Calculated properties

According to r²SCAN, Zr3PtC [#74] has a mean interband ε2 from 800 to 2500 nm of 26.
According to r²SCAN, Hf4RhCu [P4/mmm] has a mean interband ε2 from 800 to 2500 nm of 41.
According to r²SCAN, La2Co2SnSi [#99] has a mean interband ε2 from 800 to 2500 nm of 21.
At the r²SCAN level, ScPdAl4 [#63] shows a mean interband ε2 from 800 to 2500 nm of 38.
According to r²SCAN, La2HfIr4Ge3 [#115] has a mean interband ε2 from 800 to 2500 nm of 26.
At the r²SCAN level, PdAu4Zn [#12] shows a mean interband ε2 from 800 to 2500 nm of 16.
According to r²SCAN, MoRhIr4 [#65] has a mean interband ε2 from 800 to 2500 nm of 87.
According to r²SCAN, V2CuGa [P4/mmm] has a mean interband ε2 from 800 to 2500 nm of 21.